Simulation summary

Formula & Space group & Case & Method & Remark & Conduction band minimum below the vacuum level [eV] & observed \\
\hline
PbSnSeTe(11$\bar{2}$0) surface & No. 160 & 6.7 Å thick layer & PBE0@PBE & - & 3.61 & - \\
ordered In$_{0.5}$Ga$_{0.5}$Se & No. 8 & isolated sheet, 2-layer & DFT-LDA & - & 4.54 & - \\
4H-tin(IV) sulfide & - & isolated sheet, 3-layer & PBE+D3(BJ) & - & 5.31 & SnS2 (P-3m1): electron affinity = 4.2 eV \\
InGaSSe & No. 160 & isolated sheet, 1-layer-thick film & PBE+D4 & doubtful & 4.62 & - \\